DFT results

DFT-r2SCAN gives Ru in place of W at the WSi2(110) (tetragonal) / TiN(111) (N-terminated) coincidence interface (solute coverage 1 atom per 0.71 nm², 4:9 coincidence cell, 0.2° rotation, TiN strained 1.2% and 0.4%) (remark: not checked against measurements; an idealized interface, with no sites tried inside the TiN; the fracture surfaces are metastable) an energy to move a solute from a substitutional site in bulk WSi2 to the WSi2 fracture surface (negative if bound) of -1.74 eV.
rev-vdW-DF2 gives an ordered monolayer of the phosphonic acid C7H9O3P (R-PO(OH)2 → RPO3H* + ½ H2, R = benzyl) on clean molybdenum (110) surface (surface density 4.77 molecules per nm², 2 in each cell) (remark: this kind of calculation missed its lab check; such changes were mostly too negative) a ΔWF upon coating of -2.33 eV.
r2SCAN on r2SCAN+rVV10 geometries gives an Al atom (in C2H6Al; bonded to 2 C, and to 2 O of the surface) of the adsorbed product of the step O-H* + AlMe3 → O-AlMe2* + CH4 on hydroxylated monoclinic HfO2(-111), with 2.3 terminal OH and 2.3 bridging OH per nm² (coverage 0.76 per nm²) (remark: the product may have lower forms) a net Bader charge of the aluminum atom in the ground state of 2.38 e, an atoms-in-molecules (AIM) charge on Al with the core vacancy present and its charge counted of 2.61 e and a change in adsorbate Bader electron population from the ground state to the core-hole state (overestimates electron transfer) of 0.28.
rev-vdW-DF2 predicts that the band of the bend of OH bonded to Si (mixed with the Si-O stretch of OH bonded to Si; motion of the slab's own bonds; the 2nd highest in wavenumber of 3 such; one mode per cell) at the reacting site before the step O-H* + O-Si(nPr)Cl2* → (O)2Si(nPr)Cl* + HCl (earlier: Si(nPr)Cl3 binds at O-H and loses Cl as HCl) on a-SiO2 terminated by OH at an areal density of 4.1 nm⁻² (1.5 nm² surface cell) (remark: such values missed their lab check in r2SCAN+rVV10; one small patch, and a learned potential made the glass) has a harmonic frequency of 954 cm-1.
ωB97M-V/SMD//B3LYP-D4 predicts that the intermediate in the aqueous oxidation of the Si-Si bond of SiF3-Si(SiH3)2GeH3 (a cluster model of SiGe) by peracetic acid (3 further explicit waters, etchant at 1 mol/L, multistep oxidation; at this point: adduct) has a WBI of the Si–Si bond to the leaving group of 0.82, an IAO atomic charge at the Si centre of 1.68 e, a charge of the departing Si atom in the intrinsic atomic orbital basis of -0.22 e and a Wiberg bond index (WBI) for the new Si-O bond of 0.55.
rev-vdW-DF2//r2SCAN+rVV10 predicts that the reaction 1/2 F2(g) → F(surface) on initially unpassivated 4H-SiC(11-20) with 29.8 nm⁻² adsorbed F (1.07 nm² supercell) (remark: r2SCAN+rVV10 missed its lab check on metals; a rebuilt layer, which a real surface needn't reach) has a mean reaction energy between zero coverage and this coverage of -3.80 eV and a mean energy of reaction for raising the coverage from 22.4 per nm² to this value of -3.24 eV.
optB88-vdW//rev-vdW-DF2 predicts that the reaction ZrCp2Cl2(g) + 6 SiH3Cl(g) → ZrSi2(s) + 2 CpH(g) + 4 SiCl2(g) + 8 H2(g) (remark: this method missed its lab check, putting depositions too far uphill) has a ΔE_rxn (electronic) of 7.23 eV, a reaction free energy at 200 °C with each gas at 1 bar of 2.53 eV, a reaction free energy at 300 °C with each gas at 1 bar of 1.64 eV and a reaction free energy at 400 °C with each gas at 1 bar of 0.74 eV.
r2SCAN with semicore states gives an O atom (bonded to 5 Zn at 2.02 to 2.16 Å) in a-In-Zn-O (cation ratio In:Zn = 1:5) (no defects, quench #5) (remark: such values missed their lab check; a learned potential made the glass) a NQCC C_Q for ¹⁷O of 2.26 MHz.
DFT-HSE06 predicts that V_Si near the HfSiO4/Si(001) interface (HfSiO4/Si(001) interface 1 at the upper face of the Si, 4.6 Å deep in Si, site with Si coordination number 4) (remark: one site in one model) has a spin-only total magnetic moment of the supercell, charge state +1 of 1 μB, a d(Si–Si), shortest across the vacancy in the +1 charge state of 2.74 angstrom and a maximum on-site spin moment from Hirshfeld partitioning, on Si, charge state +1 of 0.43 μB.
DFT-r2SCAN predicts that an excess oxygen atom in a-Zr41Si11N48 (in one simulation cell, at the energetically most favorable site, 2.13, 2.16, 2.18 and 2.24 Å from neighboring Zr atoms) (remark: a most stable site has a host atom moved to another place, and a lower one may have been missed; a learned potential made the glass) has an O net atomic charge (Bader partitioning) of -1.37 e, an est. partial vol. of O of 1.6 Å³ and a maximum atomic displacement in the host (occurring for N) of 2.67 angstrom.
RPBE//r2SCAN+rVV10 gives the ligand transfer F* + BCl3 → Cl* + BFCl2, which hands Cl to a top Al atom (originally bonded to 2 O and 2 F) on fluorinated α-Al2O3(0001) with 10.2 F/nm² (1.37 nm² supercell) (remark: r2SCAN+rVV10 missed its lab check on barriers; a lower path may exist; the starting site has a lower form) an intrinsic activation energy (relative to the adsorbed reactant) of 0.05 eV, an energy of the transition state relative to the isolated reactants of 0.53 eV and an Ea,rev (from the adsorbed products) of 0.33 eV.
harmonic transition-state theory on r2SCAN+rVV10//rev-vdW-DF2 predicts that SiI2CH3(ads) → SiICH3(ads) + I(ads) on Si-terminated Mo5Si3(110) (remark: the same calculation in rev-vdW-DF2 missed its lab check on barriers) has a log10(kf/s⁻¹) at 200 °C of 10.6, a log10(kf/s⁻¹) at 300 °C of 11.0, a log10(kf/s⁻¹) at 400 °C of 11.2 and a log10 of the reverse reaction rate per site in s⁻¹ at unit coverages and 300 °C of 0.0.
HSE06 + one-dimensional multiphonon theory gives Pd on Mg's site in MgO [Fm-3m] (net spin 1 μB at charge +1 and 2 μB at charge 0) (remark: from an extrapolated curve; other routes probably dominate; such values missed their lab check badly, and real capture can be far faster) a direct non-radiative multiphonon capture cross-section for holes at room temperature, defect initially in charge state 0 of 1.7e-20 cm², a direct non-radiative multiphonon capture cross-section for holes at 150 K, defect initially in charge state 0 of 2e-20 cm², a direct non-radiative multiphonon capture cross-section for holes at 450 K, defect initially in charge state 0 of 2e-20 cm², a hole trapping coefficient at room temperature via direct multiphonon emission, trap charge state 0 prior to capture of 1.4e-13 cm³/s and an apparent activation energy Eσ for hole capture at charge 0, from the cross-section near 300 K of 0.00 eV.
DFT-PBEsol predicts that the band of the scissor of NH2 bonded to Si (one mode per cell) at the reacting site before the step N-HfCl3* + N2H4 → N-HfCl2(NHNH2)* + HCl (earlier: HfCl4 binds at N-H and loses Cl as HCl) on β-Si3N4(0001) (NH2: 6.0 nm⁻², NH: 6.0 nm⁻²) (1.5 nm² surface cell) (remark: not checked against measurements) has an IIR per cell (E ⊥ surface) of 25 km/mol.
B3LYP-D4/C-PCM predicts that the aqueous cleavage of the Si-N bond of SiH(OH)2-NHSiH3 (a cluster model of silicon nitride) by HF with HCl (3 further explicit waters, etchant at 1 mol/L, its parts already together, associative path) (remark: this method missed its lab check; ωB97M-V's Si-N barriers are far below those from measured etch rates) has a free energy rise between the two structures that determine the ωB97M-V barrier (25 °C) of 24.6 kJ mol⁻¹.
DFT-HSE06 gives O vacancy with added S near the amorphous SiO2/amorphous InGaZnO4 interface (1.6 angstroms inside the SiO2 (amorphous) from interface 1) (remark: one site in one model; this method missed its lab check) a thermodynamic transition level ε(+2/0) relative to the valence band maximum of amorphous InGaZnO4 of 0.97 eV.